compound	space group	case	method	remark	result
FrCuF$_{3}$	I4/mcm	(100) surface plane, film thickness 13.3 Å	PBEsol	-	γ$_{surf}$ 0.19 J/m^2
HfSn$_{4}$S$_{6}$Se$_{4}$	P3m1	neutral vacant sulfur site (Va$_{\mathrm{S}}$) (site 4 of 6), 45 atoms per supercell	rVV10	-	calculated maximum gap around the Fermi energy 0.377 eV; calculated E$_{gap}$ (HOMO-LUMO) 0.377 eV
Ca$_{2}$AlGeP	P2$_{1}$/m	neutral vacant aluminum site (Va$_{\mathrm{Al}}$), 30 atoms per supercell	r2SCAN	doubtful: the moment doesn't fit the electron count, so bands are partly filled on this k-mesh	calculated maximum gap around the Fermi energy 0.388 eV; calculated E$_{gap}$ (HOMO-LUMO) 0.000 eV
Mg$_{3}$Zn$_{3}$S$_{4}$Se$_{2}$	Cm	neutral vacant sulfur site (Va$_{\mathrm{S}}$) (site 2 of 4), 36-atom simulation cell, with respect to the elemental phases	HSE06	-	formation energy E$_{f}$ 4.33 eV
AgCuAl3	I4mm	(110) surface, 5.9 Å film	r2SCAN	-	vacuum work function 4.43 eV
ReFeP	-	(010)-oriented film, ca. 8 Å thick, outermost iron exchanged for chromium	PBEsol	-	magnetic moment 0.45 μ_B/atom
Pt2Cu	Cmcm	(001) surface, 3.9 Å film	r2SCAN	-	γ$_{surf}$ 2.10 J/m^2
VCr$_{2}$Mn	F$\bar{4}$3m	(110) surface plane, film thickness 10.0 Å	rMS-RPBEl	doubtful: the run may have ended in a false, metastable or unconverged electronic or spin state	magnetic moment 0.89 μ_B/atom
Ru6CuIr2Co6	Cm	-	r2SCAN	not the ground state	N(E) within ~0.4 eV of E$_{F}$ 1.124 states/eV per atom; spin polarization P close to the Fermi level -14.36 %; largest local magnetic moment (spin contribution) 1.859 μB
ScNi4As2	P42/mnm	Y substituting for Sc, 1 in 4	HSE12	-	N(E) within ~0.4 eV of E$_{F}$ 0.434 states/eV per atom
Ga$_{2}$AlP$_{2}$As	P3m1	tin substitutional on phosphorus (Sn$_{\mathrm{P}}$) (site 3 of 4), substituted fraction x = 1/12	r2SCAN	-	cell parameter a 3.932 Å; unit-cell edge length c 19.32 Å; average distance from the dopant site to its 4 nearest neighbors 2.567 Å; volume change per atom 2.111 %
CoPt$_{8}$	I4/mmm	-	OFR2	doubtful: it includes the strain energy of another functional's geometry	formation energy -0.05 eV/atom
lithium strontium orthosilicate	I$\bar{4}$2m	neutral vacant silicon site (Va$_{\mathrm{Si}}$), 32 atoms per supercell	DD-RSH-CAM	doubtful	calculated maximum gap around the Fermi energy 5.246 eV
rhombohedral BaBiO3	R-3	Zn substituting for Bi (site 2 of 2), 1 in 6	r2SCAN	-	cell parameter a 6.057 Å; unit-cell edge length c 14.84 Å; average distance from the dopant site to its 6 nearest neighbors 2.134 Å; volume change per atom -5.195 %
Ni$_{2}$AuSn$_{4}$	R$\bar{3}$m	neutral tin-on-nickel antisite (Sn$_{\mathrm{Ni}}$), 28-atom simulation cell, with respect to the elemental phases	SevenNet-0 (machine-learned potential)	-	formation energy E$_{f}$ 1.67 eV
Sr$_{3}$Ta$_{2}$O$_{8}$	R$\bar{3}$m	-	r2SCAN0	-	calculated maximum gap around the Fermi energy 6.864 eV; calculated E$_{gap}$ (HOMO-LUMO) 6.864 eV